Simulation summary

1. trigonal CrMoN2 (#164): SevenNet-l3i5 (machine-learned potential) V/N 9.5 Å³/atom
2. Al3PAs2 (P3m1), +2.4% biaxial strain in the (0001) plane: DFT (PBEsol) frequency of the lowest Γ-point optical mode (negative values denote imaginary frequencies) 67.04 cm⁻¹, average high-frequency dielectric constant 9.327
3. MgS (P63mc): BLYP+D3 calculated direct gap Eg,dir 3.676 eV
4. monoclinic ordered Cs2Zn0.5Hg0.5Cl4 (#6): r2SCAN meta-GGA V/N 35.2 Å³/atom
5. orthorhombic DyEuOsB2 (#62): PBE+U unit cell dimension a 6.886 Å, unit-cell edge length b 5.369 Å, lattice parameter c 10.49 Å
6. orthorhombic ordered InTe0.5S0.5 (#69), under biaxial strain of -0.8% in the (001) plane: r2SCAN meta-GGA calculated electronic band gap 0.20 eV
7. SnSiO4 (P-3m1): DFT (PBE) (remark: without LO-TO splitting) highest Γ-point phonon frequency 1096 cm⁻¹
8. monoclinic ordered PtNiGe0.5Si1.5 (#6): DFT (PBE) formation energy -0.53 eV per atom
9. HfSSe, 2D slab: DFT-LDA (remark: doubtful) IP 5.78 eV
10. CdSn3O4, 2D slab, in-plane uniaxial ε = -2%, ⊥ shortest lattice translation: HSE06@PBE calculated electronic band gap 2.50 eV
11. orthorhombic copper(I) gallium oxide (CuGaO2) (#36), at 2.5 gigapascals: DFT (PBEsol) unit cell dimension a 3.145 Å, unit-cell edge length b 5.844 Å, lattice parameter c 9.694 Å, D_calc 6.161 g/cm3, mean distance to the closest neighbouring atom 1.868 Å, minimum distance from O to its nearest neighbors 1.825 Å; vs observed: CuGaO2 (R-3m) at ambient pressure: density 6.034 g/cm³ (X-ray)
12. WMoTe4 (P-6m2), at 2 GPa: rev-vdW-DF2 relative change in volume ΔV/V0 -4.518 %
13. trigonal copper indium oxide (CuInO2) (#156): PW91 (remark: doubtful: it includes the strain energy of another functional's geometry) formation energy -0.96 eV per atom
14. rhombohedral LaLuAl2O6 (#155): HSE06 hybrid DFT calculated direct gap Eg,dir 6.721 eV
15. monoclinic ordered W0.25Mo0.75S0.75Te1.25 (#8), +3.6% [010]/[001] shear strain: optB88-vdW effective mass of electrons 0.65 mₑ
16. trigonal MgCd3Zn2O6 (#156): r2SCAN meta-GGA mh* (harmonic average over directions) 0.515 mₑ